{"compound": "Si8C7Ge", "space_group": "Pm", "method": "DFT-PBE", "formation energy [eV per atom]": -0.04}
{"compound": "Y-Ta-Fe compound YTaFe4", "space_group": "P-6m2", "system": "ferromagnetic configuration", "method": "revPBE", "remark": "doubtful: it includes the strain energy of another functional's geometry", "formation energy [eV per atom]": -0.05}
{"compound": "Ca2HgSb", "space_group": "Fm-3m", "method": "DFT (LDA)", "formation energy [eV per atom]": -0.85}
{"compound": "Sn2SSe3", "space_group": "P3m1", "method": "rev-vdW-DF2", "formation energy [eV per atom]": -0.34}